DFT results

Calculations on Cu2GeTe3(010) (Imm2) deposited on MgAu(100) (Pm-3m), fit 4 with r²SCAN+rVV10 yield a work of separation of 1.10 J/m^2, a minimum interfacial distance of 2.64 Å and a contact potential V_c of 1.04 eV. Calculations on SrTl(111) (Pm-3m) deposited on Zn2PN3(100) (Cmc21) with r²SCAN+rVV10 (remark: this method failed a lab check: work of separation) yield a work of separation of 1.49 J/m^2. Calculations on P-6m2 ZrTe(10-11) on F-43m SiC(110) with r²SCAN+rVV10 (remark: this method failed a lab check: work of separation) yield a work of separation of 2.67 J/m^2. Calculations on Fm-3m Ag(100) on R-3m Ba2NF(10-14) with r²SCAN+rVV10 (remark: this method failed a lab check: work of separation) yield a work of separation of 0.938 J/m^2. Calculations on TaRu(111) (P4/mmm) deposited on Sr(10-11) (P63/mmc) with r²SCAN+rVV10 yield a work of separation of 2.93 J/m^2, a minimum interfacial distance of 3.16 Å and a contact potential V_c of 1.98 eV. Calculations on Mg(0001) (P63/mmc) deposited on Ti5Se4(100) (I4/m), fit 4 with r²SCAN+rVV10 yield a work of separation of 0.581 J/m^2, a minimum interfacial distance of 2.57 Å and a contact potential V_c of 0.383 eV. With r²SCAN+rVV10, we obtain for Al(100) (Fm-3m) deposited on Ca2PI(10-14) (R-3m), fit 4 (remark: this method failed a lab check: work of separation) a work of separation of 0.791 J/m^2. With r²SCAN+rVV10, we obtain for BN(0001) (P63/mmc) deposited on YNiSb(110) (F-43m) a work of separation of 0.394 J/m^2, a minimum interfacial distance of 3.10 Å and an interface dipole potential of -0.797 eV.